{"formula": "ZnBe3Te4", "sg": "P-43m", "xc": "Boltzmann equation in r2SCAN", "κ_L,max/κ_L,min at 300 K (r2SCAN, BTE)": 1.00, "minimum over directions of the lattice thermal conductivity κ_l at 300 K from r2SCAN Boltzmann transport [W/(m·K)]": 24.37, "r2SCAN average phonon linewidth-to-frequency ratio at 300 K [%]": 0.5, "isotropic average of the lattice thermal conductivity tensor at 300 K (Boltzmann transport, r2SCAN meta-GGA) [W/(m·K)]": 24.37}
{"formula": "La2SnO", "sg": "P4/nmm", "xc": "Boltzmann equation in r2SCAN", "remark": "without scattering by electrons; metallic, and in good metals electrons carry most of the heat; the lattice part leaves out scattering by electrons, so may be too high", "κ_L,max/κ_L,min at 300 K (r2SCAN, BTE)": 2.46, "r2SCAN phonon thermal conductivity κ_ph in the direction of poorest heat conduction at 300 K [W/(m·K)]": 3.27, "isotropic average of the lattice thermal conductivity tensor at 300 K (Boltzmann transport, r2SCAN meta-GGA) [W/(m·K)]": 6.47}
{"formula": "chalcopyrite CuGaTe2", "sg": "I-42d", "xc": "Boltzmann equation in r2SCAN+rVV10", "κ_L,max/κ_L,min at 300 K (r2SCAN, BTE)": 1.00, "minimum over directions of the lattice thermal conductivity κ_l at 300 K from r2SCAN Boltzmann transport [W/(m·K)]": 13.14, "average frequency-normalised phonon broadening at 300 K from r2SCAN including dispersion interactions [%]": 1.0, "isotropic average of the lattice thermal conductivity tensor at 300 K (Boltzmann transport, r2SCAN meta-GGA) [W/(m·K)]": 13.15, "experiment": "thermal conductivity = 0.064 W/(cm K) (chalcopyrite)"}
{"formula": "PtAlO4", "sg": "I41md", "xc": "Boltzmann equation in r2SCAN", "remark": "without scattering by electrons or spins", "κ_L,max/κ_L,min at 300 K (r2SCAN, BTE)": 1.10, "minimum over directions of the lattice thermal conductivity κ_l at 300 K from r2SCAN Boltzmann transport [W/(m·K)]": 40.09, "r2SCAN direction-averaged lattice thermal conductivity κ_L at 300 K [W/(m·K)]": 41.4}
{"formula": "Y2CS", "sg": "R-3m", "xc": "Boltzmann equation in r2SCAN+rVV10", "remark": "without scattering by electrons", "κ_L,max/κ_L,min at 300 K (r2SCAN, BTE)": 1.31, "minimum over directions of the lattice thermal conductivity κ_l at 300 K from r2SCAN Boltzmann transport [W/(m·K)]": 11.48, "isotropic average of the lattice thermal conductivity tensor at 300 K (Boltzmann transport, r2SCAN meta-GGA) [W/(m·K)]": 13.84}
{"formula": "CsGdBeTe3", "sg": "Cmcm", "xc": "Boltzmann equation in r2SCAN", "remark": "without scattering by spins", "κ_L,max/κ_L,min at 300 K (r2SCAN, BTE)": 3.69, "minimum over directions of the lattice thermal conductivity κ_l at 300 K from r2SCAN Boltzmann transport [W/(m·K)]": 0.32, "isotropic average of the lattice thermal conductivity tensor at 300 K (Boltzmann transport, r2SCAN meta-GGA) [W/(m·K)]": 0.72}
{"formula": "Gd3AlO", "sg": "Pm-3m", "xc": "Boltzmann equation in r2SCAN", "remark": "without scattering by electrons or spins; metallic, and in good metals electrons carry most of the heat; the lattice part leaves out scattering by electrons, so may be too high", "κ_L,max/κ_L,min at 300 K (r2SCAN, BTE)": 1.00, "r2SCAN phonon thermal conductivity κ_ph in the direction of poorest heat conduction at 300 K [W/(m·K)]": 7.30, "isotropic average of the lattice thermal conductivity tensor at 300 K (Boltzmann transport, r2SCAN meta-GGA) [W/(m·K)]": 7.31}
{"formula": "SrCaCoN2", "sg": "C2/m", "xc": "Boltzmann equation in r2SCAN", "remark": "without scattering by spins", "κ_L,max/κ_L,min at 300 K (r2SCAN, BTE)": 1.93, "minimum over directions of the lattice thermal conductivity κ_l at 300 K from r2SCAN Boltzmann transport [W/(m·K)]": 4.44, "isotropic average of the lattice thermal conductivity tensor at 300 K (Boltzmann transport, r2SCAN meta-GGA) [W/(m·K)]": 6.72}